Calculated properties

| compound | symmetry | method | result |
|---|---|---|---|
| HfN5Ti5 | C2/m | r²SCAN | rms displacement along one axis at 298 K (Hf) 0.048 Å; rms displacement along one axis at 298 K (Ti) 0.058 Å; rms displacement along one axis at 298 K (N) 0.059 Å |
| Ca2HfTiO6 | P21/c | r²SCAN | rms displacement along one axis at 298 K (Ca) 0.083 Å; rms displacement along one axis at 298 K (Hf) 0.056 Å; rms displacement along one axis at 298 K (Ti) 0.062 Å; rms displacement along one axis at 298 K (O) 0.079 Å |
| Ba(OCN)I | Pnma | r²SCAN | rms displacement along one axis at 298 K (Ba) 0.118 Å; rms displacement along one axis at 298 K (C) 0.125 Å; rms displacement along one axis at 298 K (O) 0.147 Å; rms displacement along one axis at 298 K (N) 0.140 Å; rms displacement along one axis at 298 K (I) 0.132 Å |
| 2H-copper scandium oxide | P63/mmc | r²SCAN | rms displacement along one axis at 298 K (Cu) 0.119 Å; rms displacement along one axis at 298 K (Sc) 0.075 Å; rms displacement along one axis at 298 K (O) 0.077 Å |
| Cr2O5V | I41/amd | r2SCAN+U | rms displacement along one axis at 298 K (Cr) 0.062 Å; rms displacement along one axis at 298 K (V) 0.058 Å; rms displacement along one axis at 298 K (O) 0.082 Å |
| STe2Y2 | Ibam | r2SCAN+rVV10 | rms displacement along one axis at 298 K (Y) 0.103 Å; rms displacement along one axis at 298 K (Te) 0.102 Å; rms displacement along one axis at 298 K (S) 0.117 Å |
| C4KLaN8Si | P21212 | r²SCAN | rms displacement along one axis at 298 K (K) 0.180 Å; rms displacement along one axis at 298 K (La) 0.087 Å; rms displacement along one axis at 298 K (Si) 0.094 Å; rms displacement along one axis at 298 K (C) 0.116 Å; rms displacement along one axis at 298 K (N) 0.138 Å |
| CoInO6Sr3 | R-3c | r2SCAN+U | rms displacement along one axis at 298 K (Sr) 0.071 Å; rms displacement along one axis at 298 K (Co) 0.055 Å; rms displacement along one axis at 298 K (In) 0.063 Å; rms displacement along one axis at 298 K (O) 0.076 Å |